Computed values

PET-OMat-S (machine-learned potential) run on orthorhombic Ca3SiO (Imma, No. 74), Hf substitutional on Ca (10-fold site), sublattice concentration 1/18 finished: substitution energy E_sub = 1.74 eV
PBEsol+D3 run on monoclinic Cd3MgS3Te (Cm, No. 8), Bi substitutional on Te (next to 3 Cd and 1 Mg), sublattice concentration 1/4 (remark: doubtful: it includes the strain energy of another functional's geometry) finished: substitution energy E_sub = 1.74 eV
r²SCAN+rVV10+SOC run on TaW3Se6Te2 (P3m1), Cl substituting for Se (site 6 of 6), 1 in 18 (remark: doubtful: it includes the strain energy of another functional's geometry) finished: substitution energy E_sub = 0.96 eV
r2SCAN meta-GGA run on Ta4Nb4AsP7 (Cm), Zr substituting for Ta (site 2 of 4), 1 in 8 finished: substitution energy E_sub = -0.46 eV
r²SCAN+rVV10 run on tetragonal Ag4SSe (P4mm, No. 99), Zn substitutional on Ag, sublattice concentration 1/16 finished: substitution energy E_sub = 0.58 eV
HSE06 hybrid DFT run on tetragonal YC2 (I4/mmm, No. 139), Ba substitutional on Y, sublattice concentration 1/8 finished: substitution energy E_sub = 2.36 eV
optB88-vdW run on tetragonal Au3PtZr2 (P4mm, No. 99), Hf substitutional on Zr (next to 6 Au and 4 Pt), sublattice concentration 1/8 (remark: doubtful: it includes the strain energy of another functional's geometry) finished: substitution energy E_sub = 0.00 eV
DFT (PBEsol) run on tetragonal Bi2Mg2NaK (P4mm, No. 99), Ge substitutional on Bi (site 1 of 2), sublattice concentration 1/8 finished: substitution energy E_sub = 1.10 eV